Simulation summary

orthorhombic B3Ba3BrO9Sn2 (#20)
functional: r²SCAN+rVV10
calculated band gap: 3.06 eV

orthorhombic BrF47N8O16P8 (#35)
functional: HSE06+D3
net magnetic moment: 0.00 μB/atom

rhombohedral Gd2SeTe2 (#166)
functional: DFT-HSE06
calculated least direct gap: 1.58 eV
calculated band gap with spin-orbit coupling: 1.37 eV

monoclinic HfSe4Ta (#10)
functional: r²SCAN+D4
density: 7.82 g/cm³
energy above competing phases: 47 meV/atom
states at Fermi level: 0.35 per eV per atom

GaSnTaO6 (P42nm)
functional: DFT-r2SCAN
remark: no self-trapped carrier was found
electron self-trapping energy: 0.00 eV

trigonal Tm2O2Se (thulium oxyselenide) (#164), (01-11) slab
functional: DFT-r2SCAN
remark: 4f levels left out
ionization energy: 4.93 eV

α-lithium gallate (#166), (10-14) slab
functional: DFT-r2SCAN
ionization energy: 6.05 eV

rhombohedral Cd3Cl2S2 (#166), (0001) slab
functional: r²SCAN+rVV10
semilocal ionisation energy: 6.98 eV
semilocal electron affinity: 5.25 eV